Calculated properties

InGaSe2 (space group P3m1), sheet, 2 layers by LDA → theoretical band gap 1.1 eV
Mo₂TeS₃ (space group Cm), two-dimensional structure, 1 layer by vdW-DF (remark: doubtful) → electron affinity 3.6 eV